Simulation summary

Compound  Case  Theory  Remark  In 3d5/2 core-level shift with respect to the substrate line [eV]  In 3d5/2 initial-state shift vs. the substrate line [eV]  Final-state component of the In 3d5/2 CLS (referenced to the substrate line) [eV]
amorphous InGaZnO4 with 6.9 OH per nm²  surface In atom (bonded to 5 O; 4.2 Å below the adsorbate-free surface's top heavy atom) beside reacted SiCl4 (split into Cl3Si (on O) and Cl (on Ga)), coverage 0.86 per nm²  r2SCAN ΔSCF on r2SCAN+rVV10 geometries  its lab check passed, but had no case like this; one small patch, and a learned potential made the glass; the surface is metastable, as it has a lower form; other products may be lower  0.21  0.20  0.01